* HgNp2Cl6 (C2/m, monoclinic): r2SCAN+rVV10 shifted to the HSE06 gap static index of refraction (electronic only) 1.83, optical dielectric constant 3.35, refractive index at 589 nm 1.87, long-wavelength refractive-index anisotropy 0.050, Δn(589 nm) 0.053, Abbe number 26
* In2Sb (P-3m1, trigonal): r2SCAN+rVV10 bulk modulus K 42 GPa
* Sr2Au17 (R-3m): r²SCAN n(Au 5d) per atom summed over filled states 9.8, occupied Au 5d band center relative to the Fermi level -4.38 eV
* NiZnGe (I4/mmm, tetragonal): r²SCAN bulk modulus K 121 GPa
* Ba2Sc2O5 (C2/c, monoclinic): HSE06 theoretical lowest direct bandgap 4.79 eV, theoretical band gap including spin-orbit coupling 4.74 eV
* BaSrMgP2 (Cmc2_1, orthorhombic): r2SCAN+rVV10 electric field gradient V_zz at Ba 11.2 ×10²¹ V/m², electric field gradient asymmetry η at the barium nucleus 0.62, Ba NQCC (absolute value) 63.7 MHz, position of the highest-frequency peak in the barium NQR spectrum 33.8 MHz, electric field gradient V_zz at Sr 5.01 ×10²¹ V/m², electric field gradient asymmetry η at the strontium nucleus 0.07
* Sr2La2CoW2O12 (R-3m, rhombohedral): GW (G0W0@r2SCAN) theoretical lowest direct bandgap 2.36 eV, theoretical band gap including spin-orbit coupling 1.82 eV, energy separation between the spin-up and spin-down valence band maxima 1.08 eV, separation of the spin-resolved conduction band edges E_c↑ and E_c↓ 0.52 eV, renormalisation factor Z at the valence-band maximum 0.64, Z_CBM 0.70
* CuMgAs2O7 (P2_1/c, monoclinic): r²SCAN formation enthalpy -1.59 eV atom⁻¹
* ThSe2Cl2 (C2/m): r2SCAN+rVV10 bulk modulus K 21 GPa
* C8H10N4O2 (P2_1/c, monoclinic): r2SCAN+rVV10 n(N 2p) per atom summed over filled states 3.7, occupied N 2p band center relative to the valence band maximum -5.01 eV
* Zr6CuP2 (P-62m): r²SCAN Zr 4d projected DOS at the Fermi level (states/eV per Zr atom) 1.06, Cu 3d projected DOS at the Fermi level (states/eV per Cu atom) 0.30, P 3p projected DOS at the Fermi level (states/eV per P atom) 0.17
* RbLiMn2I8 (P-3, trigonal): r2SCAN+U+rVV10 DOS at E_F with SOC 0.63 per eV per atom
* Mg2BeCl6 (C2/c): r2SCAN+rVV10 avg. Bader charge (Mg) 1.73 e, avg. Bader charge (Be) 1.73 e, avg. Bader charge (Cl) -0.86 e
* Ir2GeAs (Pmc2_1, orthorhombic): r²SCAN shear modulus 79.3 GPa, elastic modulus (E) 209 GPa, transverse contraction ratio 0.32, ρ_calc 14 g/cm^3, modulus of hydrostatic compression 192 GPa, Ranganathan–Ostoja-Starzewski anisotropy index 0.28
* C20H18F4N2NiO6 (P-1, triclinic): r2SCAN+rVV10 m_e* (18° from [011]) 3.4 m0, m_e* (22° from [101]) 5.3 m0, m_e* (13° from [11−1]) 6.9 m0
* Ca3Ni (Pnma): r²SCAN (remark: metallic, and in good metals electrons carry most of the heat) bulk modulus divided by modulus of rigidity 1.92, longitudinal elastic wave velocity (v_l) 4.08 km/s, transverse wave speed c_T 2.26 km/s, mean acoustic wave velocity 2.52 km/s, Debye temperature θ_D 236 K, minimum lattice thermal conductivity κ_min 0.47 W/(m K)
* CaV2B6 (Immm): r²SCAN reflectance (λ = 450 nm) 45 %, reflectance (λ = 550 nm) 47 %, reflectance (λ = 633 nm) 52 %, reflectance (λ = 650 nm) 53 %
* BiPuCl6 (R-3, rhombohedral): r2SCAN+rVV10 Pu magnetic moment 4.70 μB
* IrGeAs (P2_1/c, monoclinic): r²SCAN bulk modulus K 167 GPa
* MnZr2Se4 (C2/m, monoclinic): r²SCAN n(Mn 3d) per atom summed over filled states 5.4, occupied Mn 3d band center relative to the Fermi level -3.72 eV, n(Zr 4d) per atom summed over filled states 2.9, n(Se 4p) per atom summed over filled states 4.6, occupied Se 4p band center relative to the Fermi level -4.16 eV
* CeAg2In Heusler compound: r²SCAN reflection dip wavelength λ_dip 460 nm, reflectance at the local minimum of the reflection spectrum 40 %
* La3Pt2Si2N3 (I4/mmm): r²SCAN DOS at E_F with SOC 0.37 per eV per atom, cohesive energy including spin-orbit coupling 5.94 eV atom⁻¹
* Li2Ti2(PO4)3 (Pbcn, orthorhombic): HSE06 theoretical lowest direct bandgap 0.29 eV
* CuInZrTe2Se (Cmcm, orthorhombic): r2SCAN+rVV10 bulk modulus divided by modulus of rigidity 1.45, longitudinal elastic wave velocity (v_l) 3.46 km/s, transverse wave speed c_T 2.07 km/s, mean acoustic wave velocity 2.29 km/s, Debye temperature θ_D 233 K, minimum lattice thermal conductivity κ_min 0.49 W/(m K)